First-principles data

Calculations on C₂₂H₂₂CoN₄O₆ (P1̄) with r2SCAN+rVV10 yield an elastic constant (C45) of -4.8 GPa, an elastic constant (C46) of -1.9 GPa and an elastic constant (C56) of -1.6 GPa.

Calculations on Na2Se2O7 (P-1) with r²SCAN yield an elastic constant (C24) of -0.5 GPa, an elastic constant (C25) of -2.8 GPa, an elastic constant (C26) of 2.6 GPa, an elastic constant (C34) of -2.0 GPa, an elastic constant (C35) of 11.4 GPa and an elastic constant (C36) of 0.2 GPa.

Calculations on GaAlO₃ (Pna2₁) with r²SCAN yield an elastic constant (C11) of 353 GPa, an elastic constant (C12) of 165 GPa, an elastic constant (C13) of 135 GPa, an elastic constant (C22) of 327 GPa, an elastic constant (C23) of 137 GPa and an elastic constant (C33) of 336 GPa.

Calculations on V₆WRu₅ (Cmmm) with r²SCAN yield an elastic constant (C11) of 405 GPa, an elastic constant (C12) of 192 GPa, an elastic constant (C13) of 172 GPa, an elastic constant (C22) of 411 GPa, an elastic constant (C23) of 168 GPa and an elastic constant (C33) of 423 GPa.

With r²SCAN, we obtain for BaPdCuAl (R3m) an elastic constant (C11) of 110 GPa, an elastic constant (C12) of 47.6 GPa, an elastic constant (C13) of 29.9 GPa, an elastic constant (C33) of 85.4 GPa, an elastic constant (C44) of 10.9 GPa and an elastic constant (C14) of -2.4 GPa.

Calculations on BaCdGe (P63/mmc) with r²SCAN yield an elastic constant (C11) of 94.8 GPa, an elastic constant (C12) of 23.7 GPa, an elastic constant (C13) of 22.0 GPa, an elastic constant (C33) of 51.9 GPa and an elastic constant (C44) of 26.8 GPa.

With r²SCAN, we obtain for double perovskite La₂ZnIrO₆ an elastic constant (C11) of 238 GPa, an elastic constant (C12) of 158 GPa, an elastic constant (C13) of 135 GPa, an elastic constant (C22) of 192 GPa, an elastic constant (C23) of 129 GPa and an elastic constant (C33) of 260 GPa.

Calculations on Ba₂W₃O₁₀ (C2/m) with r2SCAN+U yield an elastic constant (C46) of -0.4 GPa.

Calculations on La₂AuTe (Cmcm) with r2SCAN+rVV10 yield an elastic constant (C11) of 91.2 GPa, an elastic constant (C12) of 38.5 GPa, an elastic constant (C13) of 60.3 GPa, an elastic constant (C22) of 112 GPa, an elastic constant (C23) of 44.1 GPa and an elastic constant (C33) of 93.2 GPa.

Calculations on MnTi₃S₆ (R3̄) with r²SCAN yield an elastic constant (C15) of -3.9 GPa.

Calculations on Sr₄Ca₃Zn₂ (C2/m) with r²SCAN yield an elastic constant (C46) of -3.1 GPa.

Calculations on Sr₅Zn₄ (C2/m) with r²SCAN yield an elastic constant (C11) of 20.8 GPa, an elastic constant (C12) of 18.2 GPa, an elastic constant (C13) of 16.6 GPa, an elastic constant (C22) of 27.8 GPa, an elastic constant (C23) of 22.1 GPa and an elastic constant (C33) of 26.0 GPa.